First-principles data

formula & space group & system & theory & remark & result & experiment \\
\hline
Ge1 O8 Si2 Sn1 & P1, no. 1 & - & r2SCAN & - & mean separation ⟨d⟩ between tin and its 4 closest neighbors 1.944 Å & - \\
Al2 Ga1 Li3 O6(010) surface & C2/m, no. 12 & 4.3 Å thick film & HSE06@PBE & - & ionization energy 6.74 eV & - \\
rock-salt YSb & Fm-3m & - & MACE-MPA-0 (machine-learned potential) & - & K$_0$ 58 GPa & bulk modulus 58 GPa \\
Al2 Ba3 Si2 & - & slab model of the (010) surface, approximately 10 Å thick, with Ca on the outermost Ba sites & PBE & - & average distance from each atom to its closest neighbor 2.867 Å; out-of-plane distance between the outermost atoms 7.855 Å; d$_{NN}$ between a substituted site and the rest of the film 3.175 Å & - \\
In(001) surface & I4/mmm, no. 139 & 11.3 Å thick film & r2SCAN & - & electronic DOS in a window of about ±0.2 eV centered on the Fermi energy 0.493 states/eV per atom & - \\
Co1 Ni1 Si4 & P4/mmm, no. 123 & iron incorporated on the nickel sublattice, on 1 of 4 sublattice sites & PBEsol & - & electronic DOS in a window of about ±0.4 eV centered on the Fermi energy 0.270 states/eV per atom & - \\
Hf3Ti3C2N4 & Cm & neutral Hf vacancy (next to 3 C and 3 N), 36-atom cell & r2SCAN & - & electronic DOS in a window of about ±0.4 eV centered on the Fermi energy 0.236 states/eV per atom & - \\
Al1 As4 Ga3(010) surface & Cm, no. 8 & 10.2 Å thick film & PBE+D3(BJ) & - & CBM depth below vacuum 3.94 eV & - \\
Al5 Co1 & - & slab model of the (001) surface, roughly 13 Å in thickness, a {111} face of the cubic parent, outermost aluminum substituted with indium & LDA & - & electronic DOS in a window of about ±0.2 eV centered on the Fermi energy 0.559 states/eV per atom & - \\
TiCl3 & - & Hg substituting for Ti in a sheet, 1 in 8 & PBE & - & lattice parameter along the a axis 6.292 Å; out-of-plane distance between the outermost atoms 2.866 Å; avg. dopant–NN distance (6 neighbors) 2.715 Å; relative change in area per atom 5.204 % & - \\
Cd2 Cl3 Hg2 I5 & Pmm2, no. 25 & gold incorporated on the mercury sublattice (next to 4 I), on 1 of 4 sublattice sites & PBE+D3(BJ) & doubtful & net spin magnetisation per cell 0.104 μ_B; max. atomic spin moment m$_s$ 0.021 μ_B & - \\
O2 Si1(100) surface & I4$_1$/amd, no. 141 & 7.0 Å thick film & PET-OMat-S (machine-learned potential) & - & surface energy per unit area 1.11 J/m2 & O2 Si1 (phase not stated): mean surface energy 0.307 J/m² (silica) \\